Simulation summary

We ran MACE-MPA-0 (machine-learned potential) on ordered InP$_{0.5}$Sb$_{0.5}$ [P3m1] and found that its volume is 31.1 Å³ per atom.
When MoHfS$_3$Te [P3m1] is calculated with LDA, the N(E) within ~0.2 eV of E$_F$ is 0.328 states/eV per atom.
When La2NiC2 [I4/mmm] is calculated with TM, the volume is 18.3 Å³ per atom.
We ran GAM on WSe$_3$ [Im$\bar{3}$] (-3% equibiaxial strain in (001)) (remark: without LO-TO splitting) and found that its ω$_{max}$(Γ) is 265 cm-1.